DFT results

We ran DFT (PBEsol) on a Ga-for-Si substitution (site 4 of 5) in GeSi5N8 (Pm) (10% Ga doping) (remark: doubtful: the moment doesn't fit the electron count, so bands are partly filled on this k-mesh) and found that its net μ_spin per cell is 0.667 Bohr magnetons and its maximum spin magnetic moment on a single atom is 0.127 Bohr magnetons.